{"formula": "reaction Hf(NH2)CpCl3* + H* → Hf(NH2)CpCl2* + HCl* on Hf/N-terminated HfN(100)", "xc": "rev-vdW-DF2", "remark": "a reactant or product has no intact minimum", "Hf-Cl separation at the saddle point for the dissociating bond [Å]": 2.58, "chlorine-hydrogen distance in the activated complex (bond being formed) [Å]": 1.83, "modulus of the imaginary harmonic frequency of the transition structure on a rigid slab [cm⁻¹]": 542, "q_Bader(ads) at the TS [e]": -1.05, "zero-point energy contribution to the forward activation barrier [eV]": -0.12}